Computed values

Formula	Case	Method	Remark	Result
the reaction CHNCH* → HCN* + CH* on Si-terminated CoSi2(111)	-	rev-vdW-DF2	this method missed its lab check	activation barrier from the adsorbed reactant 1.04 eV
bare amorphous HfO2	recoil ejection of O from the surface, 10.46 eV O recoil perpendicular to and away from the surface, outermost site, 2 O–Hf surface bonds, cell area 1.19 nm², 0 K, one run	r2SCAN molecular dynamics	a learned potential made the glass	magnetic moment within the O's atomic spheres (at 63.8 fs) 1.32 μB